| Crystal | Symmetry | experiment | Theory | Result |
|---|---|---|---|---|
| La$_2$CuNiO$_5$ | P4/mmm | - | r2SCAN | density 7.07 g/cm³; energy above competing phases 90 meV/atom; cohesive energy 5.81 eV/atom |
| ZnTh(BO3)2 | I-42d | - | r2SCAN | density 5.97 g/cm³; energy above competing phases 66 meV/atom; cohesive energy 6.53 eV/atom |
| SrZn(CO3)2 | I-42d | - | r2SCAN | density 3.35 g/cm³; energy above competing phases 119 meV/atom; cohesive energy 5.45 eV/atom |
| CrVO$_3$ | R-3 | - | r2SCAN+U | density 5.05 g/cm³; energy above competing phases -3 meV/atom |
| Ba2AlF7 | P4/nmm | - | r2SCAN | density 4.69 g/cm³; energy above competing phases 68 meV/atom; cohesive energy 5.43 eV/atom |
| BaMgGeO$_4$ | P6$_3$ | - | r2SCAN | density 4.39 g/cm³; energy above competing phases 50 meV/atom; cohesive energy 5.32 eV/atom |
| BaFe$_2$P$_2$ | I4/mmm | - | r2SCAN | density 5.35 g/cm³; energy above competing phases -122 meV/atom; cohesive energy 4.44 eV/atom; states at Fermi level 0.13 per eV per atom |
| Fe3AlO6 | R32 | - | PBE+U | density 4.80 g/cm³ |
| T′-La2CuO4 | I4/mmm | La2CuO4 (Cmce): density = 7.03 g/cm³ (single crystal, annealed in N2) | r2SCAN | density 6.69 g/cm³; energy above competing phases -9 meV/atom; cohesive energy 6.18 eV/atom |
| SrFe$_2$As$_2$ | I4/mmm | density = 6.098 g/cm³ (ThCr2Si2 type, single crystal, 250 K, single-crystal x-ray diffraction) | r2SCAN | density 5.80 g/cm³; energy above competing phases -72 meV/atom; cohesive energy 4.02 eV/atom; states at Fermi level 0.08 per eV per atom |
| KSrAs | P4/nmm | - | r2SCAN | density 2.93 g/cm³; cohesive energy 2.80 eV/atom |
| Cu$_2$Ni$_7$O$_9$ | I4/mmm | - | r2SCAN | density 6.88 g/cm³; energy above competing phases 46 meV/atom; cohesive energy 4.69 eV/atom |
| Sr3NiO4 | Pm-3m | - | r2SCAN | density 5.18 g/cm³; energy above competing phases 277 meV/atom; cohesive energy 4.94 eV/atom |
| FeCrO3 | R-3 | FeCrO3 (R-3c): density = 5 g/cm³ | r2SCAN+U | density 5.21 g/cm³; energy above competing phases 5 meV/atom |
| spinel ZnMn$_2$O$_4$ | - | density = 5.18 g/cm³ (hetaerolite, tetragonal, specific gravity of mineral) | r2SCAN | density 5.28 g/cm³; energy above competing phases -29 meV/atom; cohesive energy 4.75 eV/atom |
| ZnPt(CN)$_4$ | P4$_2$/mcm | - | r2SCAN | density 3.14 g/cm³; energy above competing phases 225 meV/atom; cohesive energy 5.58 eV/atom |
| La2Mn2O3Se2 | I4/mmm | - | r2SCAN | density 6.09 g/cm³; energy above competing phases -7 meV/atom; cohesive energy 5.64 eV/atom |
| MnAs | P3m1 | MnAs (P63/mmc): density = 6.18 g/cm³ | r2SCAN | density 5.75 g/cm³; cohesive energy 3.40 eV/atom; states at Fermi level 0.342 per eV per atom |
| Fe$_2$Sc$_3$F$_{15}$ | P4/mmm | - | r2SCAN+U | density 2.83 g/cm³; energy above competing phases 16 meV/atom |
| HfVOs$_2$P$_2$ | P-62m | - | r2SCAN | density 13.06 g/cm³; energy above competing phases 49 meV/atom; cohesive energy 6.42 eV/atom |
| NiMnN | P4/mmm | - | r2SCAN | density 7.01 g/cm³; cohesive energy 4.60 eV/atom; states at Fermi level 0.233 per eV per atom |